DFT results

Mo₃Au₂ [I4/mmm] by r2SCAN meta-GGA => energy of formation 0.19 eV per atom
In3Ga3AsN5 [Pm] by r2SCAN meta-GGA => volume 15.6 Å³ per atom
RuPtRhAl [F4̄3m] by WC => mean Fermi velocity 2.094 10⁵ m/s
C4GeSi7 [P3m1] by PET-OMat-S (machine-learned potential) => volume 14.3 Å³ per atom